At the r2SCAN meta-GGA level, Fe4AlGe (space group C2/m, no. 12) (remark: 43% if the elements aren't told apart) shows a proportion of the equilibrium particle surface occupied by the dominant facet type of 27 %.